Simulation summary

Calculations on Cu3InSnSe2 (R-3m) with r²SCAN yield a density of states within about 0.2 eV of the Fermi energy of 0.446 states/eV per atom.

With HSE06+D3(BJ), we obtain for ordered ZrS0.5Se0.5Te (P3m1) a heat of formation of -1.37 eV atom⁻¹.

Calculations on InAlBAs3 (P3m1) with r²SCAN yield a calculated bandgap energy of 0.00 eV.

Calculations on Mg2C3 (C2/m) (+3.6% uniaxial strain along [001], other dimensions held) with HSE yield a calculated bandgap energy of 2.05 eV.